Simulation summary

A surface Hf atom (bonded to 6 O, and to O of the adsorbate; 1.0 Å below the adsorbate-free surface's top heavy atom) beside the adsorbed product of the step O-Hf(C5H5)(NMe2)2* + H2O → O-Hf(C5H5)(NMe2)(OH)* + HNMe2 (earlier: HfCp(NMe2)3 binds at O-H and loses NMe2 as HNMe2) on hydroxylated (001) surface of monoclinic HfO2 with 7.6 bridging OH groups per nm² (coverage 0.95 × 10¹⁴ cm⁻²) was studied in r²SCAN+rVV10 (remark: the product may have lower forms), where its shortest bond length Hf-O equals 2.00 Å, its longest bond length Hf-O equals 2.38 Å and its bond length Hf-O (to the adsorbate) equals 2.25 Å.